Q: What does DFT (LDA) give for monoclinic MgZn$_2$O$_3$ (Cm)?
A: The formation energy from the elements is -2.1 eV atom⁻¹.

Q: What does DFT (LDA) give for a 2D sheet of rhombohedral GeSb$_2$Se$_2$Te$_2$ (R3m) (1L) (remark: doubtful: it includes the strain energy of another functional's geometry)?
A: The formation energy from the elements is -0.1 eV atom⁻¹.

Task: estimate the DFT-PBE result for an orthorhombic CdHgS$_2$(100) slab (Pca2$_1$) (7.2 Å thick film).
Answer: EA 4.5 eV

Task: estimate the DFT-PBEsol result for a (110) film of InLiO (about 9 Å thick (on the ordered crystal's own axes), with Tl for the outermost In).
Answer: DOS within ~0.2 eV of E$_F$ 0.211 states/eV per atom

Q: What does DFT-r2SCAN give for rhombohedral Hf$_4$C$_3$N (R$\bar{3}$m)?
A: The DOS within ~0.4 eV of E$_F$ is 0.129 states/eV per atom.

Q: What does PBE+D3(BJ) give for a 2D sheet of trigonal Ga$_2$SeS (P3m1) (1L)?
A: The energy of cleavage is 0.3 J m-2.

Q: What does HSE06@PBE give for 2H-SiGe?
A: The calculated band gap is 1.0 eV.
In the lab, Si0.5Ge0.5 (alloy, amorphous) shows an optical gap of 1.43 eV (film, hydrogenated a-Si,Ge:H, about 50 at.% Ge, magnetron sputtered, Tauc plot).

Task: estimate the PET-MAD-S 1.6 (machine-learned potential) result for nitrogen replacing selenium (next to 3 Pt) in trigonal SnPtSe$_4$ (P$\bar{3}$m1) (substitution level 1/16) (remark: doubtful: it includes the strain energy of another functional's geometry).
Answer: energy of substitution 3.9 eV

Task: estimate the DFT (LDA) result for a sheet of GeS2 (P42/nmc) (2 layers).
Answer: EA 4.1 eV

Task: estimate the DFT-PBEsol result for a neutral missing cadmium atom (site 1 of 2) in tetragonal CaHfCd$_6$ (P4/mmm) (calculated in a cell of 32 atoms).
Answer: average outward breathing displacement of the defect's nearest neighbours 0.006 Å and largest atomic shift in the host crystal 0.252 Å

Q: What does SevenNet-l3i5 (machine-learned potential) give for tetragonal HfTi$_3$O$_8$ (I$\bar{4}$2m) (remark: doubtful: the cell and its end members may not have kept one structure)?
A: The ΔH$_{mix}$ relative to HfO$_2$ (P42/nmc) and TiO$_2$ (P42/nmc) is -10.10 meV/atom.

Q: What does DFT-PBE give for trigonal Ge$_2$Sn (P$\bar{3}$m1)?
A: The V/N is 28 Å³ per atom.